* CSnY3 in #166: DFT (PBEsol) D(E) averaged from about 0.4 eV below to about 0.4 eV above EF 0.412 states/eV per atom